Computed values

r2SCAN+D3(BJ)-ATM predicts that a lutetium-on-tantalum substitution in α-tantalum hemicarbide (1 in 18) has a density of states N(E) averaged over approximately E_F ± 0.4 eV of 0.329 states/eV per atom. r2SCAN gives a tin-on-aluminum substitution in tetragonal ordered Ga0.8Al0.2As (space group I-4) (1 in 4) (remark: doubtful) a substitution energy E_sub of 1.8 eV. TASK predicts that a selenium-on-bromine substitution in orthorhombic NbBr2I2 (space group Immm) (1 in 12) has a M_tot per cell of 0.998 μB and a largest local spin magnetic moment μ_spin of 0.705 μB. HSE06 predicts that a monoclinic Sn5Se6(010) slab (space group C2/m) (18.4 Å film) has a density of states N(E) averaged over approximately E_F ± 0.2 eV of 0.170 states/eV per atom. r2SCAN+D4 gives a neutral Zn vacancy in Ag6ZnGa (space group P4/mmm) (32-atom cell, from the pure elements) an energy of formation of 0.8 eV. HSE06+D3(BJ) predicts that a sulfur-on-selenium substitution (6-fold site) in rhombohedral Sb10Se3 (space group R-3m) (1 in 12) has a density of states N(E) averaged over approximately E_F ± 0.4 eV of 0.104 states/eV per atom. HISS predicts that an orthorhombic CaAg2SiSe4(100) slab (space group I222) (7.0 Å film) (remark: doubtful: the cells may differ in a second way, such as a distortion that only some of them made, so their differences needn't come from the stated change) has a calculated minimum vertical band gap of 2.455 eV. r2SCAN predicts that a neutral strontium vacancy defect in rhombohedral Sr2YAsO6 (space group R-3) (30-atom cell, from the pure elements) has an energy of formation of 9.4 eV.